Crystal	System	Functional	Remark	Result
H-decorated dangling bond on an As atom bonded to two Ga and one In near the interface between Al$_{2}$O$_{3}$ and the In$_{0.5}$Ga$_{0.5}$As(110) substrate	0.6 Å into In$_{0.5}$Ga$_{0.5}$As from interface 1 (top (110) face of In$_{0.5}$Ga$_{0.5}$As, in contact with Al$_{2}$O$_{3}$)	TASK	one site in one model; one charge is only metastable; a lower structure may be missing; the carrier is trapped on other atoms nearby; the same calculation in HSE06 missed its lab check	E$_{t}$ − E$_{v}$ (+1/0), In$_{0.5}$Ga$_{0.5}$As -0.22 eV
V_Ga near the interface of pseudomorphic In$_{0.5}$Ga$_{0.5}$As on InP(001)	distance from interface 1 into In$_{0.5}$Ga$_{0.5}$As = 2.3 Å, 4 bonds to As	TASK	one site in one model; one charge is only metastable; the defect moves or rebonds away from this site; the same calculation in HSE06 missed its lab check	E$_{t}$ − E$_{v}$ (+3/+2), In$_{0.5}$Ga$_{0.5}$As -0.05 eV